Calculated properties

Sr₂AuZn₄Al₃ [P4̄m2, No. 115], neutral Va_{Sr} defect, vs. pure elements, 40 atoms/cell by r2SCAN+SOC → formation energy 2.99 eV
RbBeI₃ (001) [C2/m, No. 12], 12.0 Å thick film by HSE06 → theoretical smallest direct gap 5.024 eV
Rb2CdGe [Cmcm], As substituting for Ge, 1 in 8 by HSE06 → theoretical widest gap near the Fermi level 0.428 eV, theoretical gap between filled and empty levels 0.000 eV
Ba₅Sn₂Bi [I4/mcm, No. 140], neutral Va_{Bi} defect, 32-atom supercell by GGA-PBEsol → density of states within about 0.4 eV of the Fermi level 0.699 states/eV per atom
Ca₃Mg₂Ag [P4/mmm, No. 123], neutral Mg_{Ag} defect, 24-atom supercell by LAK → density of states within about 0.4 eV of the Fermi level 0.724 states/eV per atom
LaCrOSe₂ (010) [C2/m, No. 12], 5.8 Å thick film by r2SCAN+rVV10 → magnetic moment 0.73 μB per atom
La₂ZnVO₆ [R3̄, No. 148], Al_{Zn} defect, site fraction 1/4 by r²SCAN → lattice constant a 5.564 Å, lattice constant c 13.32 Å, mean distance from the doped site to its 6 nearest neighbours 1.920 Å, change in volume per atom -1.099 %
SrCa8Bi6 [R-3], (0001) surface, 14.5 Å film by GGA-PBEsol → surface energy 0.44 J/m²
W₂TiSi₂C₅ [R3m, No. 160], Ge_{C} defect (site 3 of 5), site fraction 1/20 by GGA-PBEsol → density of states within about 0.4 eV of the Fermi level 0.398 states/eV per atom
V6PtGa [Pm-3], neutral Ga vacancy, 32-atom cell, from the pure elements by HSE06 (remark: doubtful: it includes the strain energy of another functional's geometry) → formation energy 4.51 eV
TiSi₃O₈ [P3m1, No. 156] by HSE06 → formation energy -3.01 eV per atom
Ba₃LaSn₂O₉ [P3̄m1, No. 164], neutral La_{Ba} defect (site 2 of 2), 30-atom supercell by optB88-vdW → density of states within about 0.4 eV of the Fermi level 0.574 states/eV per atom
Mg₆IrZn [I4/mmm, No. 139] by PET-OMat-S (machine-learned potential) → shear modulus (Hill average) 22.01 GPa, Young's modulus (Hill average) 57.15 GPa, elastic constant C11 106.9 GPa, elastic constant C12 11.53 GPa, elastic constant C13 46.24 GPa, elastic constant C33 43.51 GPa
In₄Al₃P₇ [R3m, No. 160] by HSE06 → theoretical widest gap near the Fermi level 1.781 eV, theoretical gap between filled and empty levels 1.781 eV
chalcopyrite CdSiAs₂, Hg_{Cd} defect, site fraction 1/10 by PET-OMat-S (machine-learned potential) → substitution energy 0.53 eV
Sc₄P₃Te [P6₃/mmc, No. 194] by PET-OMat-S (machine-learned potential) → formation energy -1.48 eV per atom
Pb₇S₂Se₂Te₃ [C2/m, No. 12], neutral Va_{Te} defect (site 2 of 2), vs. pure elements, 42 atoms/cell by SevenNet-0 (machine-learned potential) → formation energy 1.12 eV
Rb₂Li₂SeTe [P4mm, No. 99] by PET-OMat-S (machine-learned potential) → bulk modulus 19 GPa
Ta₄Cr₂C₃ [P3m1, No. 156], neutral Va_{Cr} defect (site 1 of 2), 36-atom supercell by HSE06 → density of states within about 0.4 eV of the Fermi level 0.314 states/eV per atom
Cs₂CuAuI₆ [I4/mmm, No. 139], neutral Csᵢ defect, vs. pure elements, 30 atoms/cell by r²SCAN → formation energy -1.50 eV
KZrSe2F [P21/m], (010) surface, 7.7 Å film by r2SCAN+SOC → ionization energy 5.57 eV
CuAl2-type Ta₂Ni [I4/mcm, No. 140] by r2SCAN+rVV10 → density of states within about 0.4 eV of the Fermi level 0.835 states/eV per atom
La₃MnGaS₇ [P6₃, No. 173] by r2SCAN+rVV10 (remark: not the ground state) → formation energy -2.06 eV per atom
Hf₂ZrSiC₄ (112̄0) [P3m1, No. 156], 5.2 Å thick film by GGA-PBEsol → electron affinity 3.16 eV